Crystal & Space group & Method & Modulus of rigidity [GPa] & Young modulus [GPa] \\
\hline
Y6Mg3O2N2Se6F2 & P-1, #2 & r2SCAN+rVV10 & 55 & 137 \\
Ta4Re4C & P4/mmm, #123 & r2SCAN meta-GGA & 149 & 384 \\
RuTeS & P213, #198 & r2SCAN+rVV10 & 100 & 244 \\
MoSi2-type Au2Al & I4/mmm & DFT (PBEsol) & 31 & 88 \\
Mn4Ni5Al3 & P3m1, #156 & r2SCAN meta-GGA & 63 & 164 \\
BaPdPt2 & R-3m, #166 & r2SCAN meta-GGA & 46 & 123 \\
CsNa2VS4 & I-42m, #121 & r2SCAN meta-GGA & 9 & 24 \\
Dy15AsO24 & R3 & r2SCAN meta-GGA & 62 & 161 \\
AlAsO4 & P2/c, #13 & r2SCAN+rVV10 & 159 & 395 \\
Mg8NiRh12CuAs12 & Pm-3m, #221 & r2SCAN meta-GGA & 57 & 149 \\
K2Ba(VO)2(P2O7)2 & Cm, #8 & r2SCAN+U & 30 & 76 \\
SrAs & Immm & r2SCAN meta-GGA & 18 & 46 \\